compound & space group & functional & remark & magnetic moment [μB/atom] \\
\hline
calcium hexafluorosilicate & Fm$\bar{3}$m & PBE0 & - & 0.0 \\
RbBa5Sn2Bi & Amm2 & r²SCAN+rVV10 & - & 0.0 \\
rhombohedral NaNbO$_{3}$ & R3c, #161 & r²SCAN+U & - & 0.0 \\
triclinic Li$_{3}$VTe$_{2}$O$_{9}$ & P-1, #2 & r²SCAN+U & - & 0.0 \\
Li7Mg4Bi5 & I-4 & r2SCAN & - & 0.0 \\
rhombohedral AgCoF$_{3}$ & R-3, #148 & r²SCAN+U & the magnetic order is undecided & 0.6 \\
tetragonal K$_{2}$La$_{2}$Ti$_{3}$O$_{10}$ & I4/mmm, #139 & r2SCAN & - & 0.0 \\
tetragonal CaGd$_{2}$SnC & P4/mmm, #123 & r2SCAN & - & 0.0 \\
rhombohedral NbV$_{3}$O$_{6}$ & R3, #146 & r²SCAN+U & - & 0.2 \\
orthorhombic SbOF & P2$_{1}$2$_{1}$2$_{1}$, #19 & r2SCAN & - & 0.0 \\
monoclinic Tl$_{2}$CuF$_{4}$ & P2$_{1}$/c, #14 & r2SCAN & - & 0.1 \\
ScMoI2Cl4 & Pmma & r²SCAN+U & - & 0.0 \\